Computed values

DFT-r2SCAN predicts that W2Ni in I4/mcm has a heat of formation of 0.1 eV/atom. DFT-HSE06 gives Hf2Co2Ag in P4/mbm an average DOS within approximately ±0.2 eV of the Fermi level of 0.504 states/eV per atom, a Hill-averaged shear modulus GH of 73.36 GPa, an aggregate Young's modulus Y (VRH) of 189.6 GPa, an elastic stiffness c11 of 228.4 GPa, an elastic stiffness c12 of 135.3 GPa and an elastic stiffness c13 of 87.69 GPa. DFT-PBEsol gives CaCrCoC2 in I-4m2 (spiral magnetic structure, 120° turn angle) an average DOS within approximately ±0.4 eV of the Fermi level of 0.702 states/eV per atom and a relative energy (ferromagnetic start = 0) of 1.873 meV per Cr atom. HSE06+D3(BJ) gives C12H12S4 in P21/c (at 4 GPa) (remark: doubtful: the cell isn't fully relaxed) an electron effective mass m* of 5.56 mₑ.